DFT results

La$_2$Cu$_3$Al [P6$_3$/mmc], (10$\bar{1}$0) slab, film thickness 14.4 Å / HSE06 / density of states within about 0.2 eV of the Fermi energy: 0.432 states/eV per atom
SrNiAl2 [Cmcm], (001) surface, 10.7 Å film / r2SCAN+rVV10 (remark: doubtful) / density of states within about 0.2 eV of the Fermi energy: 0.581 states/eV per atom
Ta8Co [I4/mmm], (110) surface, 20.3 Å film / optB88-vdW / density of states within about 0.2 eV of the Fermi energy: 0.945 states/eV per atom
DyOF [R-3m], (0001) surface, 12.6 Å film / PBEsol / density of states within about 0.2 eV of the Fermi energy: 2.530 states/eV per atom / spin polarisation of the electronic states near the Fermi level: -100 % / highest spin moment of any atom: 4.839 μB
ZrCoGe [Pnma], (010) slab, film thickness 7.8 Å / r2SCAN / density of states within about 0.2 eV of the Fermi energy: 0.773 states/eV per atom
LaYRuPd [F$\bar{4}$3m], (110) slab, film thickness 4.9 Å / HSE06 / density of states within about 0.2 eV of the Fermi energy: 0.456 states/eV per atom
GdAu2Si2 [I4/mmm], (100) surface, 4.2 Å film / PBEsol / density of states within about 0.2 eV of the Fermi energy: 0.432 states/eV per atom / spin polarisation of the electronic states near the Fermi level: -26.82 % / highest spin moment of any atom: 6.960 μB
FeIr$_4$Rh$_3$ [C2/m], (010) slab, film thickness 4.0 Å / optB88-vdW / density of states within about 0.2 eV of the Fermi energy: 1.350 states/eV per atom / spin polarisation of the electronic states near the Fermi level: 1.37 % / highest spin moment of any atom: 2.955 μB
Mn$_2$Co$_3$Ge [P$\bar{3}$m1], (10$\bar{1}$0) slab, film thickness 3.5 Å / PBEsol / density of states within about 0.2 eV of the Fermi energy: 1.246 states/eV per atom / spin polarisation of the electronic states near the Fermi level: -32.12 % / highest spin moment of any atom: 3.618 μB
LaIr2GeP [P4/nmm], (100) surface, 6.2 Å film / r2SCAN+SOC / density of states within about 0.2 eV of the Fermi energy: 0.590 states/eV per atom
NbPd$_7$ [I4/mmm], (100) slab, film thickness 9.8 Å / r2SCAN+SOC / density of states within about 0.2 eV of the Fermi energy: 0.641 states/eV per atom
TiPt$_3$, (100) thin film, ~8 Å thick / LDA / density of states within about 0.2 eV of the Fermi energy: 0.858 states/eV per atom
Ti$_3$Nb$_2$Ru$_5$ [P4/mmm], (101) slab, film thickness 6.0 Å / HISS / density of states within about 0.2 eV of the Fermi energy: 0.679 states/eV per atom
Mg$_3$Ir$_2$PdIn$_3$, (10$\bar{1}$0) thin film, ~13 Å thick, indexed on the ordered crystal's axes, outermost In replaced by Al / r2SCAN / density of states within about 0.2 eV of the Fermi energy: 0.389 states/eV per atom
SmNi2Ge2 [I4/mmm], (100) slab, 4.1 Å thick layer / BEEF-vdW / density of states within about 0.2 eV of the Fermi energy: 1.873 states/eV per atom / spin polarisation of the electronic states near the Fermi level: 67.07 % / highest spin moment of any atom: 5.541 μB
YIr2P2, (100) film, about 8 Å thick (on the ordered crystal's own axes), with Pt for the outermost Ir / r2SCAN / density of states within about 0.2 eV of the Fermi energy: 0.532 states/eV per atom
La$_2$Fe$_3$ [P$\bar{3}$m1], (10$\bar{1}$0) slab, film thickness 3.5 Å / PBEsol / density of states within about 0.2 eV of the Fermi energy: 0.658 states/eV per atom / spin polarisation of the electronic states near the Fermi level: -24.60 % / highest spin moment of any atom: 2.251 μB
BaNiGe$_2$ [R$\bar{3}$m] / LDA / density of states within about 0.2 eV of the Fermi energy: 0.438 states/eV per atom / Fermi-surface average of v$_F$: 5.157 10⁵ m/s
CuTeSe [P2$_1$3], (001) slab, film thickness 12.6 Å / LDA / density of states within about 0.2 eV of the Fermi energy: 0.641 states/eV per atom
W$_2$Cr, (101) thin film, around 12 Å thick, {310} surface in the parent cubic setting, substitutional Mo on the outermost W sites / r2SCAN / density of states within about 0.2 eV of the Fermi energy: 0.668 states/eV per atom
Ir$_2$Si [Pnma], (001) slab, film thickness 15.3 Å / HSE06 / density of states within about 0.2 eV of the Fermi energy: 0.386 states/eV per atom
Ca$_2$Pd$_2$Ag [Immm], (100) slab, film thickness 6.7 Å / HSE06 / density of states within about 0.2 eV of the Fermi energy: 0.397 states/eV per atom
CrP, (100) film, about 9 Å thick, with Mo for the outermost Cr / LDA / density of states within about 0.2 eV of the Fermi energy: 0.918 states/eV per atom
Ti$_2$MoAl$_3$, (100) thin film, ~8 Å thick, indexed on the ordered crystal's axes, outermost Al replaced by Ge / r2SCAN / density of states within about 0.2 eV of the Fermi energy: 0.610 states/eV per atom